{"compound": "C6H8N2Se2", "space_group": "P21/c", "method": "r2SCAN+D3(BJ)", "volume [Å³ per atom]": 11}
{"compound": "tetragonal FrRb2SbTe4", "space_group": "No. 121", "method": "DFT-HSE06", "mean electron effective mass [electron masses]": 0.56}
{"compound": "trigonal Cd3Hg2ZnS6", "space_group": "No. 156", "method": "TASK", "hole mass (harmonic mean over directions) [m_e]": 0.463}
{"compound": "tetragonal cesium uranate", "space_group": "No. 139", "system": "+0.75% biaxial strain parallel to (001)", "method": "DFT-PBEsol", "static dielectric constant": 13}
{"compound": "orthorhombic Nb2WMoSe8", "space_group": "No. 25", "system": "+2.25% [100] uniaxial strain", "method": "r2SCAN+D3(BJ)", "lattice constant a [Å]": 3.455, "lattice constant b [Å]": 12.88, "lattice constant c [Å]": 5.813, "density [g/cm³]": 7.045, "mean distance to the nearest neighbour [Å]": 2.555, "shortest distance from Nb to its first shell of neighbours [Å]": 2.574}
{"compound": "triclinic C10H24Cu2N4O8", "space_group": "No. 2", "system": "under 1 GPa pressure", "method": "rev-vdW-DF2+U", "remark": "not the ground state; doubtful", "mean electron effective mass [electron masses]": 4.79}
{"compound": "orthorhombic TaMoAsP", "space_group": "No. 44", "system": "+1.5% [100] uniaxial strain", "method": "r2SCAN+rVV10", "density of states within about 0.2 eV of the Fermi level [states/eV per atom]": 0.357, "mean Fermi velocity [10⁵ m/s]": 5.073}
{"compound": "orthorhombic ScRh4In3", "space_group": "No. 47", "system": "+1.5% [010] uniaxial strain", "method": "DFT-PBEsol", "density of states within about 0.2 eV of the Fermi level [states/eV per atom]": 0.296, "energy relative to the unstrained cell [meV/atom]": 1.588, "uniaxial stress, positive in tension [GPa]": 2.278}